First-principles data

Crystal & Space group & System & Theory & Remark & Result \\
\hline
orthorhombic ZnSnN2 & Pna21 & - & r2SCAN meta-GGA & - & wavenumber of the most intense infrared band 438 cm^-1; intensity of the strongest IR band 670 km/mol; infrared intensity sum 3610 km/mol; maximum polar-mode LO frequency ω$_{LO}$ 694 cm^-1 \\
W7MoSe16 & P-6m2 & holes & HSE06 + spin-orbit coupling & - & S at carrier concentration 1e+18 cm⁻³ and T = 600 K 603 μV/K; S at carrier concentration 1e+19 cm⁻³ and T = 600 K 406 μV/K; S at carrier concentration 1e+20 cm⁻³ and T = 600 K 216 μV/K; S at carrier concentration 1e+21 cm⁻³ and T = 600 K 67 μV/K \\
Ca$_{3}$Ir$_{4}$Si$_{4}$ & I$\bar{4}$3m, No. 217 & - & r2SCAN meta-GGA & - & pressure derivative of the highest mode frequency 7.1 cm-1/GPa; −∂ln ν/∂ln V for the topmost phonon mode 2.19; minimum of −∂ln ω$_{i}$/∂ln V over modes with ω$_{i}$ ≥ 50 cm-1 1.0; modulus of volume elasticity 144 GPa \\
Cd5TeS4 & I-4m2 & - & r2SCAN+rVV10 and r2SCAN & - & max. longitudinal piezo coefficient e 0.29 C/m2; maximum d$_{33}$ over all directions 6.6 pC/N; maximum shear piezoelectric coefficient d 11.7 pC/N; hydrostatic charge coefficient d$_{h}$ (absolute value) 0.0 pC/N; effective g$_{33}$ along the optimum direction 75.9 mV m/N; (k_t²)_max 1.1 % \\
La$_{2}$PtO$_{4}$ & Cmce, No. 64 & - & r2SCAN + spin-orbit coupling & The undoped crystal's own electrons and holes change the coefficient by 10 μV/K or more up to 10¹⁸ per cm³ at 600 K and up to 10²⁰ at 900 K, and the second set's often at heavier doping and lower temperature too. Those values, of which some even have their sign reversed, hang on the gap, and on giving electrons and holes the same relaxation time. r2SCAN usually makes a gap too narrow. HSE06 gives these bands a gap of 1.76 eV & thermopower S (undoped, T = 600 K) -158 μV/K; thermopower S (undoped, T = 900 K) -130 μV/K \\
LaAg2O4 & C2/c & - & r2SCAN meta-GGA & - & nearest-neighbour Ag–O distance 2.01 angstrom; nearest-neighbour La–O distance 2.53 angstrom \\
Ca$_{4}$P$_{2}$Te & I$\bar{4}$2d, No. 122 & - & r2SCAN meta-GGA & - & n$_{o}$ 2.755; refractive index for polarisation parallel to the c-axis 2.771 \\
rock-salt vanadium(III) nitride & Fm$\bar{3}$m, No. 225 & - & r2SCAN meta-GGA & - & average vibrational frequency of the vanadium atoms 217 cm^-1; average vibrational frequency of the nitrogen atoms 509 cm^-1 \\